Simulation summary

* OH/H2O-terminated AlN(0001) (3:1, one adsorbate on each top Al atom), N atom (bonded to 2 C and Hf; accepting an H bond from O; one of 3 alike) of intact adsorbed Hf(NMe2)4, coverage 1.00 per nm²: r2SCAN ΔSCF on r2SCAN+rVV10 geometries (remark: its lab check passed, but had no case like this; the slab has an unscreened polarization field; the surface is metastable, as it has a lower form; at best metastable, as a reacted form is lower) N 1s final-state shift vs. the substrate line 0.53 eV